Calculated properties

When a Zn atom (bonded to 4 O; 3.92 Å from the defect) at an O vacancy holding one H (charge -1; as H on metal; the missing O was bonded to 4 In; nearest metals In at 1.7 Å, In at 2.4 Å, In at 2.4 Å, In at 2.8 Å and Zn at 3.4 Å) in non-crystalline In-Zn oxide of metal composition In:Zn = 5:1 is calculated with LAK on r²SCAN geometries (remark: such values missed their lab check; a learned potential made the glass; metals trap two of the electrons, and in HSE06 such forms are almost never as stable as charge +1), the ⁶⁷Zn quadrupole coupling constant (C_Q) is -21.7 MHz.

We ran r2SCAN on a Zn atom (bonded to 3 O; to 5 O without the defect; 3.60 Å from the defect) at an O vacancy holding one H (charge +1; as H on metal; the missing O was bonded to 2 Ga and 1 Zn; nearest metals Ga at 1.7 Å, Zn at 2.0 Å, Ga at 2.9 Å, Zn at 3.1 Å and Ga at 3.4 Å) in amorphous Ga-Zn oxide (Ga:Zn = 1:5) (remark: such values missed their lab check; a learned potential made the glass; the sign means little, as η is near 1) and found that its ⁶⁷Zn quadrupole coupling constant (C_Q) is -46.2 MHz and its asymmetry parameter η of the electric field gradient tensor is 0.95.

When a Zn atom (bonded to 4 O; to 5 O without the defect; 2.75 Å from the defect) at interstitial H (charge -1; as H on metal; nearest metals Zn at 1.6 Å, Zn at 1.7 Å, Zn at 2.8 Å, Zn at 2.8 Å and Ga at 3.0 Å) in a-In–Ga–Zn–O with cation ratio In:Ga:Zn = 2:1:3 is calculated with HSE06 on r²SCAN geometries (remark: such values missed their lab check; a learned potential made the glass; usually not the lowest form at this charge), the ⁶⁷Zn quadrupole coupling constant (C_Q) is -19.9 MHz.

When a Zn atom (neighbours O at 1.92, 1.96 and 2.31 Å; H at 1.62 Å; nearest metal Zn at 2.92 Å; 1.62 Å from the defect) at an O vacancy holding one H (charge -1; as H on metal; the missing O was bonded to 4 Zn; nearest metals Zn at 1.8 Å, Zn at 1.8 Å, Zn at 2.0 Å, Zn at 2.2 Å and Ga at 3.1 Å) in non-crystalline Ga-Zn oxide of metal composition Ga:Zn = 1:2 is calculated with LAK on r²SCAN geometries (remark: such values missed their lab check; a learned potential made the glass; it may ionize in a larger cell; metals trap two of the electrons, and in HSE06 such forms are almost never as stable as charge +1), the ⁶⁷Zn quadrupole coupling constant (C_Q) is 37.1 MHz and the asymmetry parameter η of the electric field gradient tensor is 0.63.

When a Zn atom (bonded to 5 O; to 4 O without the defect; 2.64 Å from the defect) at interstitial H (charge -1; as a hydroxyl; nearest metals Ga at 2.5 Å, Zn at 2.6 Å, Zn at 2.6 Å, Zn at 2.9 Å and Ga at 2.9 Å) in a-In–Ga–Zn–O with cation ratio In:Ga:Zn = 1:1:4 is calculated with HSE06 on r²SCAN geometries (remark: such values missed their lab check; a learned potential made the glass; it may ionize in a larger cell; metals trap two of the electrons, and in HSE06 such forms are almost never as stable as charge +1; the sign means little, as η is near 1), the ⁶⁷Zn quadrupole coupling constant (C_Q) is 19.7 MHz.

We ran LAK on r²SCAN geometries on a Zn atom (bonded to 4 O at 1.90 to 2.02 Å) in amorphous In-Zn oxide (In:Zn = 1:2) (defect-free, quenched sample 3) (remark: such values missed their lab check; a learned potential made the glass) and found that its ⁶⁷Zn quadrupole coupling constant (C_Q) is -10.6 MHz.

We ran r²SCAN with semicore states on a Zn atom (bonded to 4 O at 1.92 to 2.05 Å) in non-crystalline Ga-Zn oxide of metal composition Ga:Zn = 2:1 (defect-free, quenched sample 4) (remark: such values missed their lab check; a learned potential made the glass) and found that its ⁶⁷Zn quadrupole coupling constant (C_Q) is -11.0 MHz.

We ran HSE06 on r²SCAN geometries on a Zn atom (bonded to 4 O; 3.07 Å from the defect) at an O vacancy holding one H (charge -1; as H on metal; the missing O was bonded to 1 In, 1 Ga and 1 Zn; nearest metals Ga at 1.7 Å, In at 2.2 Å, Zn at 2.4 Å, Zn at 3.1 Å and Zn at 3.2 Å) in a-In–Ga–Zn–O with cation ratio In:Ga:Zn = 1:1:2 (remark: such values missed their lab check; a learned potential made the glass; it may ionize in a larger cell; metals trap two of the electrons, and in HSE06 such forms are almost never as stable as charge +1) and found that its ⁶⁷Zn quadrupole coupling constant (C_Q) is -29.7 MHz.